MACE-MPA-0 (machine-learned potential) gives a neutral Cl vacancy (next to 2 Mg and 1 Mn) in MgMn₂Cl₆ (space group C2/m, monoclinic) (36-atom cell, from the pure elements) (remark: not the ground state; doubtful: it includes the strain energy of another functional's geometry) an E_f of 3.1 eV.
HSE06 gives a neutral Au vacancy (12-fold site) in Au3Al2 (space group R-3m) (35-atom cell, Au-rich) (remark: doubtful: it includes the strain energy of another functional's geometry) an E_f of 0.8 eV.
SCAN+rVV10 gives a neutral C antisite on the S site in Hf₄C₃S (space group P6₃/mmc, hexagonal) (48-atom cell, from the pure elements) (remark: doubtful: it includes the strain energy of another functional's geometry) an E_f of 2.8 eV.
PBEsol gives a neutral Nb vacancy (site 2 of 3) in Nb₅Ge (space group Cmmm, orthorhombic) (24-atom cell, Ge-rich) an E_f of 2.7 eV.
PBEsol predicts that a neutral Nb vacancy in NbPd₆Sn (space group P4/mmm, tetragonal) (32-atom cell, from the pure elements) has an E_f of 1.9 eV.
MACE-MPA-0 (machine-learned potential) predicts that a neutral Sr vacancy in Sr₄TaTi₃O₁₂ (space group Im3̄m, cubic) (40-atom cell, from the pure elements) has an E_f of 3.9 eV.
HSE06 predicts that a neutral Zn vacancy in Co₄ZnGa₃ (space group P4/mmm, tetragonal) (32-atom cell, from the pure elements) (remark: doubtful: it includes the strain energy of another functional's geometry) has an E_f of 2.8 eV.
LDA gives a neutral Ga vacancy (5-fold site) in SrRhGa₆ (space group P4/mmm, tetragonal) (32-atom cell, from the pure elements) (remark: doubtful: it includes the strain energy of another functional's geometry) an E_f of 1.4 eV.
SG4 gives a neutral Se vacancy (site 6 of 6) in ordered Cd₀.₆₂₅Zn₀.₃₇₅Se₀.₇₅Te₀.₂₅ (space group R3m, rhombohedral) (48-atom cell, from the pure elements) (remark: doubtful: it includes the strain energy of another functional's geometry) an E_f of 2.9 eV.
PBEsol predicts that a neutral Hf vacancy (site 3 of 3) in Hf5TiC6 (space group P4/mmm) (48-atom cell, from the pure elements) has an E_f of 9.5 eV.
r2SCAN+SOC gives a neutral Yb vacancy in YbPt₂B (space group P6₂22, hexagonal) (36-atom cell, from the pure elements) (remark: doubtful: it includes the strain energy of another functional's geometry) an E_f of 4.5 eV.
HSE06 predicts that a neutral Zn vacancy (6-fold site) in Zn₁₃Al₂ (space group R3̄m, rhombohedral) (30-atom cell, Al-rich) (remark: doubtful: it includes the strain energy of another functional's geometry) has an E_f of 0.8 eV.